6H-SiC (000-1) with a Ti2Pd3 overlayer
functional: r2SCAN with HSE06 band edges
remark: this method failed its lab check
n-SBH: 1.25 eV
p-SBH: 1.66 eV

AlP (001) with a Tl overlayer
functional: r2SCAN with HSE06 band edges
remark: this method failed a lab check: a barrier's change between two contacts on one III–V crystal; this method failed a lab check: a barrier's change between two nitrides or other such compounds on Si or Ge
n-SBH: 1.00 eV
p-SBH: 1.26 eV

amorphous Si0.6Ho0.4O1.8 on top of 4H-SiC
functional: r2SCAN with hybrid band edges
remark: a learned potential made the glass; this method failed a lab check: barrier for electrons; 4f levels left out
conduction band offset (insulator relative to the semiconductor): 1.761 eV

hexagonal TaSi2 (10-10) on a pyrite-type RuTe2 (110) substrate
functional: r2SCAN+rVV10 with HSE06 band edges
remark: this method failed a lab check: a barrier's change between two metals on one substrate
n-SBH: -0.15 eV
p-SBH: 0.85 eV

GaSb (110) with a MoN overlayer
functional: r2SCAN with HSE06 band edges
remark: this method failed a lab check: a barrier's change between two contacts on one III–V crystal; this method failed a lab check: a barrier's change between two nitrides or other such compounds on Si or Ge
n-SBH: 0.34 eV
p-SBH: 0.20 eV

Si (001) with a GdSi overlayer, with interfacial B
functional: r2SCAN with HSE06 band edges
remark: this method failed its lab check; 4f levels left out
n-SBH: 0.37 eV
p-SBH: 0.75 eV

YAg on ZnO(000-1)
functional: r2SCAN with HSE06 band edges
remark: this method failed its lab check
n-SBH: -0.67 eV
p-SBH: 3.17 eV

single-layer SnS2 on an AuAl2 (111) electrode
functional: r2SCAN+rVV10 with HSE06 band edges
remark: the sheet didn't stay whole; this method failed a lab check: a barrier's change between two contacts, against spectra
n-SBH: 0.368 eV
p-SBH: 2.096 eV